amorphous HfO₂ (6.7 F nm⁻²), ligand transfer F* + Ga(NMe2)3 → NMe2* + GaF(NMe2)2, which hands NMe2 to a top Hf atom (originally bonded to 5 F and 1 O), 1.19 nm² supercell by r²SCAN+rVV10 (remark: one patch of a glass that a learned potential made; the surface is metastable, as it has a lower form) → Bader charge of the reacting Hf at the TS 2.76 e, Bader charge of the reacting F at the TS -0.76 e, Bader charge of the reacting Ga at the TS 1.77 e, Bader charge of the reacting N at the TS -1.24 e